Crystal	Symmetry	Functional	Shear modulus [GPa]	Young's modulus [GPa]
trigonal Bi2Pb2Te5	P-3m1	r2SCAN+rVV10	15	38
monoclinic Sc5GeS5	C2/m	r2SCAN+rVV10	60	146